Computed values

ωB97M-V without VV10//ωB97X-D3(BJ) run on gaseous Rh(NH2)(OAc)2, name: bis(acetato)(amido)rhodium (remark: not checked against measurements) finished: rotationally averaged electronic polarisability in the static limit = 16.5 Å^3
DFT-r2SCAN run on the Σ99 (771)[1-10] symmetric tilt grain boundary in fcc Cu finished: maximum interstitial hole radius (hole center to nearest nucleus) = 2.00 angstrom
DFT-r2SCAN run on H_i in a-In-Ga-Zn-O (In:Ga:Zn = 1:1:4), site-averaged, Fermi level at the conduction band minimum (n-type limit), ½H2 reference (remark: a learned potential made the glass; not checked against measurements; some of its traps are shallow in r2SCAN, and may ionise in a larger cell) finished: E_f (q = -1) = 0.79 eV
DFT-r2SCAN run on low-density a-InGaZnO4 model with ρ = 4.75 g·cm⁻³, Zn atom (neighbours O at 1.91, 1.96, 1.99 and 2.05 Å; nearest metal Ga at 3.03 Å; 5.43 Å from the defect) at an O vacancy (charge +1; the missing O was bonded to 2 In and 1 Zn; nearest metals In at 2.1 Å, Zn at 2.5 Å, In at 2.5 Å, Ga at 3.1 Å and Ga at 3.6 Å) (remark: not checked against measurements; a learned potential made the glass; the isotropic part lacks core polarization; this form is never the stable one in HSE06) finished: ⁶⁷Zn isotropic hf coupling = 11.8 MHz, zinc-67 principal hyperfine parameter A of smallest magnitude = 11.0 MHz, principal ⁶⁷Zn HFCC (middle in magnitude) = 11.3 MHz, principal ⁶⁷Zn hyperfine coupling constant of largest magnitude = 13.1 MHz